Computed values

α-gallium(III) nitride, N vacancy (V$_\text{N}$), charge +2, spin 1/2, about C3v symmetry, nucleus: Ga with 3 N at 1.89 to 1.90 Å, with the most spin, mean of 3 alike by r2SCAN on HSE06 geometries (remark: this charge is never the stable one) → quadrupole coupling eQVzz/h of ⁶⁹Ga 80.8 MHz, net spin on the atom (in its Voronoi cell) 0.154 electrons
IGZO (P2/m, no. 10), vacancy–N defect pair (V$_\text{Zn}$–N$_\text{O}$), Ga and Zn ordered in rows, charge -2, spin 1/2, on the O site with 2 Ga and 2 Zn at a mean 2.03 Å, about Cs symmetry, nucleus: Ga with 4 O at 1.89 to 2.05 Å and 1 N at 1.90 Å, 1.9 Å from the atom with the most spin, mean of 2 alike by PBEsol on HSE06 geometries → quadrupole coupling eQVzz/h of ⁶⁹Ga -19.9 MHz, net spin on the atom (in its Voronoi cell) -0.005 electrons
β-gallium(III) oxide (C2/m, no. 12), C dopant on an O site (C$_\text{O}$), charge +3, spin 1/2, on the O site with 3 Ga at a mean 1.91 Å, about C1 symmetry, nucleus: Ga with 5 O at 1.88 to 2.04 Å, 2.48 Å from the atom with the most spin by DD-PBE0 on HSE06 geometries (remark: this charge is never the stable one) → quadrupole coupling eQVzz/h of ⁶⁹Ga 24.3 MHz, net spin on the atom (in its Voronoi cell) 0.028 electrons